{"compound": "amorphous Al₂SiO₅ network", "system": "reaction Al-O + H2O → Al-OH + H-O of one molecule with one Al-O bond, transition state at one 1.92 Å bond chosen for its low TS energy, attacked Al coordinated by 5 O, leaving O by 3 Al at 124° and 127° to that bond", "method": "r2SCAN+rVV10", "remark": "a learned potential made the glass; a higher saddle may lie on the way", "Al(attacked)–O(leaving) distance [Å]": 2.78, "Al···O separation of the attacked centre and the guest molecule's O [Å]": 1.81, "d(O_molecule–H_transferred) [Å]": 1.24, "distance of the transferred hydrogen atom from the leaving oxygen atom [Å]": 1.18}
{"compound": "amorphous HfAl₂O₅ network", "system": "reaction Al-O + H2O → Al-OH + H-O of one molecule with one Al-O bond, at one 1.73 Å bond picked for a low transition state and for a low product, with the attacked Al bonded to 4 O, and the leaving O to 3 Al at angles of 116° and 125° to the bond, with the molecule beside it, before it reacts", "method": "r2SCAN+rVV10", "remark": "a learned potential made the glass", "Al(attacked)–O(leaving) distance [Å]": 1.79, "Al···O separation of the attacked centre and the guest molecule's O [Å]": 1.88, "d(O_molecule–H_transferred) [Å]": 0.98, "distance of the transferred hydrogen atom from the leaving oxygen atom [Å]": 1.99}